{"formula": "amorphous InGaZnO4", "case": "In atom (bonded to 6 O; to 5 O without the defect; 3.35 Å from the defect) at an O vacancy (charge +2; the missing O was bonded to 3 In and 1 Zn; nearest metals Zn at 1.7 Å, In at 2.2 Å, In at 2.3 Å, Ga at 3.1 Å and Ga at 3.3 Å)", "xc": "DFT (r2SCAN)", "remark": "not checked against measurements; a learned potential made the glass; includes a lasting rearrangement of the glass; without the cell's charged background, about 0.2 eV higher per unit of positive charge; with the core hole its sign may differ", "initial-state In 1s binding-energy shift (relative to its element's mean in the defect-free film) [eV]": -0.54, "initial-state In 1s binding-energy shift (relative to the same atom without the defect) [eV]": -0.68}
{"formula": "α-Al2O3", "sg": "R-3c", "case": "interstitial W, charge +1, spin 1/2, about Ci symmetry, nucleus: Al with 6 O at 1.83 to 1.98 Å, 3.68 Å from the atom with the most spin, mean of 2 alike", "xc": "hybrid DFT (HSE06)", "net spin on the atom (in its Voronoi cell) [electrons]": 0.002, "net s spin on the atom (in its PAW sphere) [electrons]": 0.001, "net p spin on the atom (in its PAW sphere) [electrons]": 0.001}
{"formula": "amorphous In-Ga-Zn oxide (In:Ga:Zn = 1:2:1)", "case": "O atom (neighbours Ga at 1.83 Å (which has 4 O), Ga at 1.85 Å (3 O); 2.67 Å from the defect) at interstitial H (charge -1; as H on metal; nearest metals Ga at 1.5 Å, Ga at 2.7 Å, In at 2.8 Å, Ga at 3.0 Å and Ga at 3.0 Å)", "xc": "DFT (r2SCAN)", "remark": "such values missed their lab check; a learned potential made the glass; usually not the lowest form at this charge; includes a lasting rearrangement of the glass; the sign means little, as η is near 1", "quadrupole coupling C_Q of ¹⁷O [MHz]": -4.63, "field-gradient asymmetry η": 1}
{"formula": "gas-phase reaction Ir(acac)(CO)2 → Ir(CO)2 + acac", "case": "acac: acetylacetonate", "xc": "r2SCAN+rVV10//PBE0-D3(BJ)", "remark": "not checked against measurements; spin-orbit coupling is treated only roughly", "reaction enthalpy at 298 K [kJ/mol]": 450.9}
{"formula": "aqueous [ZrF5(H2O)]⁻ ion", "case": "octahedral, spin multiplicity 1", "xc": "ωB97M-V/SMD//B3LYP-D4 with no outer waters", "lowest Wiberg bond order from Zr to F": 0.61, "highest Wiberg bond order from Zr to F": 0.69, "Wiberg bond order from Zr to water": 0.29}
{"formula": "amorphous mixed oxide of indium, gallium and zinc in the atomic proportions 3:1:2", "case": "O atom (bonded to 2 In and 1 Zn at 1.88 to 2.07 Å), pristine, quenched model 4", "xc": "HSE06 on r2SCAN geometries", "remark": "such values missed their lab check; a learned potential made the glass", "quadrupole coupling C_Q of ¹⁷O [MHz]": 5.35}
{"formula": "otherwise H-covered 4H-SiC(000-1) with bilayer steps", "case": "reaction N2(g) → N2* (addition to dangling bonds; one N atom bonds to each site) at an atom of a step's edge and a top atom bonded to it (bare Si and bare C), 2.62 nm² cell", "xc": "ωB97M-V//r2SCAN+rVV10", "remark": "r2SCAN+rVV10 missed its lab check on barriers", "activation barrier (from the adsorbed state) [eV]": 1.53, "transition-state energy (relative to the separated reactants) [eV]": 1.32, "reverse barrier [eV]": 0.23, "overall barrier (largest rise from any state to a later one) [eV]": 1.53}
{"formula": "gas-phase dissociation SnMe3(SiH3) → SnMe3 + SiH3", "xc": "r2SCAN-D4//ωB97X-D3(BJ)", "remark": "not checked against measurements", "bond dissociation energy at 0 K [eV]": 2.66}
{"formula": "methylated amorphous SiO2 with 2.8 Si-CH3/nm² and 1.4 OH/nm² (model of SiOCH)", "case": "reaction [C4H9O3P]H* + MoCl5 → [C4H9O3P]MoCl4* + HCl at a full inhibitor layer of butylphosphonic acid (bound by BuPO3H2 + OH* → PC4H10O3* + H2O; 0.7 per nm²), cell footprint 1.45 nm²", "xc": "optB88-vdW//r2SCAN+rVV10", "remark": "not checked against measurements; a chelated product may be lower; one patch of a glass that a learned potential made; the slab may have a lower form", "reaction energy (from the separated reactants to the adsorbed products) [eV]": -0.69, "reaction energy (from the separated reactants to the separated products) [eV]": -0.13}
{"formula": "beta-trisilicon tetranitride", "case": "point defect Cr_Si, lowest formation energy configuration for each q", "xc": "DFT (r2SCAN)", "remark": "not checked against measurements", "transition level above valence band (-1/-2) [eV]": 3.77, "pressure coefficient of the transition level's height above the valence band (-1/-2) [meV/GPa]": 24, "pressure coefficient of the transition level's depth below the conduction band (-1/-2) [meV/GPa]": -9}
{"formula": "clean GaN(11-20)", "case": "neutral Mg atom on Ga's site, 1.14 nm² cell", "xc": "RPBE//r2SCAN+rVV10", "remark": "r2SCAN+rVV10 missed its lab check; may include the trapping of the dopant's carrier", "segregation energy from the fifth atomic layer to the top atomic layer (negative if favourable) [eV]": -0.42, "segregation energy from the fifth atomic layer to the second atomic layer (negative if favourable) [eV]": 0.11, "segregation energy from the fifth atomic layer to the third atomic layer (negative if favourable) [eV]": -0.08, "segregation energy from the fifth atomic layer to the fourth atomic layer (negative if favourable) [eV]": 0.06}
{"formula": "bare (001) surface of C54-TiSi2", "case": "C atom (in CO; bonded to O, and to 2 Si and Ti of the surface) of reacted CoCp(CO)2 (split into C5H5Co (on Si and Ti), CO (on Ti) and CO (on Si and Ti)), θ = 0.64 nm⁻²", "xc": "r2SCAN+rVV10", "remark": "the thin slab distorts; the surface is metastable, as it has a lower form; other products may be lower", "bond length C-O [Å]": 1.30, "shortest bond length C-Si (to the surface) [Å]": 1.89, "longest bond length C-Si (to the surface) [Å]": 1.93, "bond length C-Ti (to the surface) [Å]": 2.12, "height above the adsorbate-free surface's top heavy atom [Å]": 1.2}
{"formula": "LiF(100)", "case": "reaction Li* + F* + CH4(g) → Li vacancy + Li(CH3)(g) + HF(g) at a top Li atom (originally bonded to 5 F), simulation cell with a 1.18 nm² cross-section parallel to the surface", "xc": "rev-vdW-DF2//r2SCAN+rVV10", "remark": "r2SCAN+rVV10 missed its lab check on which materials etch", "overall reaction energy per atom removed [eV]": 6.42}
{"formula": "bare w-ZnO(10-10)", "case": "Hf atom (in Cl2Hf; bonded to 2 Cl, and to 4 O of the surface) of the adsorbed product of the step HfCl3* → HfCl2* + Cl* (earlier: HfCl4 dissociates at its bond to Cl), θ = 0.75 nm⁻²", "xc": "r2SCAN on r2SCAN+rVV10 geometries", "remark": "the product may have lower forms", "Bader charge of Hf (ground state) [e]": 2.53, "Bader charge of Hf (with the core hole, counting its charge) [e]": 2.61, "adsorbate's gain of Bader electrons with the core hole (which overstates the charge transfer)": 0.64}
{"formula": "reaction Ru(acac)2(CO)2(g) + 2 SiH4(g) → Ru(s) + 2 SiH3OC(CH3)(CHC(CH3)(O))(g) + 1/4 Hacac(g) + 3/4 CO2(g)", "case": "Hacac: acetylacetone (enol), acac: acetylacetonate", "xc": "rev-vdW-DF2", "remark": "this method missed its lab check, putting depositions too far uphill", "electronic reaction energy [eV]": -1.30, "reaction free energy with each gas at 1 bar (200 °C) [eV]": -1.23, "reaction free energy with each gas at 1 bar (300 °C) [eV]": -1.25, "reaction free energy with each gas at 1 bar (400 °C) [eV]": -1.28}
{"formula": "Dy-substituted rutile TiO2 (8-f.u. supercell, 2 Dy_Ti, 1 oxygen vacancy)", "case": "single-domain Imm2 phase, lowest-energy configuration sampled, clamped at its stress-free lattice, 0 K, parent rutile axes ordered a ≤ b", "xc": "DFT-PBEsol", "remark": "the same calculation in r2SCAN+rVV10 missed its lab check; undoped rutile TiO2 comes out much too soft", "mean static permittivity": 36.1, "static permittivity along a": 30.9, "static permittivity along b": 30.9, "static permittivity along c": 46.6}